DFT results

| formula | symmetry | case | theory | remark | defect formation enthalpy ΔH_f [eV] |
|---|---|---|---|---|---|
| YCoAl5 | P4/mmm | neutral Al-on-Co antisite, 28-atom cell, from the pure elements | DFT-HSE06 | doubtful: it includes the strain energy of another functional's geometry | 2.1 |
| InNb6Ta | Pm-3 | neutral tantalum-site vacancy (V(Ta)), 32-atom cell, from the pure elements | DFT-r2SCAN | - | 3.5 |
| Cu2Sr2SSeF2 | P4mm | neutral fluorine-site vacancy (V(F)), 32-atom cell, from the pure elements | SevenNet-0+D3(BJ) (machine-learned potential) | - | 5.3 |
| ordered Zr3In0.5Al0.5 | Pm-3 | neutral antisite aluminum on the indium sublattice (Al(In)), 32-atom cell, from the pure elements | DFT-HSE06 | doubtful: it includes the strain energy of another functional's geometry | 0.1 |